Calculated properties

Fe3Pt2Ni5 in C2/m, +3% biaxial strain in the (001) plane; GGA-PBE (remark: doubtful); magnetic moment: 1.23 Bohr magnetons per atom